Calculated properties

crystal & system & method & remark & result \\
\hline
amorphous Al$_{2}$O$_{3}$ surface with OH at an areal density of 7.2 nm⁻² & Cl atom (no bond to the surface; accepting 2 H bonds from O) of reacted Si(nPr)Cl3 (split into C3H7Cl2Si (on O) and Cl (with no bond to the surface)), surface coverage 0.90 nm⁻² & r2SCAN ΔSCF on r2SCAN+rVV10 geometries & not checked against measurements; one small patch, and a learned potential made the glass; the surface is metastable, as it has a lower form; other products may be lower & core-level Cl 2p3/2 binding-energy shift (relative to Cl bonded to Si in gaseous Si(nPr)Cl3) -3.22 eV; initial-state part of the Cl 2p3/2 shift (relative to Cl bonded to Si in gaseous Si(nPr)Cl3) -2.20 eV; final-state (screening) part of the Cl 2p3/2 shift (relative to Cl bonded to Si in gaseous Si(nPr)Cl3) -1.02 eV \\
GB diffusion of B in bcc W (along the Σ5(310)[001] STGB) & - & DFT (PBEsol) & the same calculation in r2SCAN missed its lab check & energy penalty for substitutional occupancy by B relative to its most stable state there 2.80 eV; E(B_i) − E(most stable B state there) 0.00 eV \\
amorphous indium gallium oxide with an atomic In:Ga ratio of 3:1 & In atom (bonded to 4 O; to 5 O without the defect; 2.02 Å from the defect) at an O vacancy (charge 0; the missing O was bonded to 2 In and 1 Ga; nearest metals Ga at 1.6 Å, In at 2.0 Å, In at 2.2 Å, Ga at 3.0 Å and In at 3.5 Å) & LAK on r2SCAN geometries & such values missed their lab check, which had only other elements; a learned potential made the glass & quadrupole coupling constant C_Q of ¹¹⁵In 115 MHz \\
C$_{2}$H$_{6}$ adsorbed on H-terminated Si(111), with one H on each top Si atom & associative (non-dissociative) adsorption at 0.87 nm⁻² & r2SCAN+rVV10 & - & net QTAIM charge of the adsorbate -0.01 e; change in vacuum level on adsorption -0.03 eV \\